DFT results

formula	space group	case	functional	remark	result	lab value
hexagonal CsGdS₂	P6₃/mmc	V_{Cs} (q = 0), 32-atom cell, from the pure elements	BEEF-vdW	doubtful: it includes the strain energy of another functional's geometry	formation energy 2.92 eV	-
zincblende zinc selenide	-	C_{Se}, 25% C	GGA-PBEsol	-	theoretical widest gap near the Fermi level 1.591 eV; theoretical gap between filled and empty levels 0.000 eV	undoped ZnSe (F-43m): band gap = 2.6 eV (300 K)